DFT results

crystal  system  theory  remark  log10 of the lowest-barrier hop's rate per second (charge 0, O2 moves to another place, at 100 °C)  log10 of the lowest-barrier hop's rate per second (charge 0, O2 moves to another place, at 250 °C)  log10 of the lowest-barrier hop's rate per second (charge 0, O2 moves to another place, at 400 °C)
O2 interstitial in amorphous In-Ga oxide with a cation ratio of In:Ga = 1:5  mean of void-adjacent sites  r2SCAN + transition-state theory  a learned potential made the glass; not checked against measurements; only 4 of 8 sites gave a value; it may sooner change its charge at most sites; a lower hop is often missed; one hop doesn't show how mobile it is  -14.1  -6.5  -2.3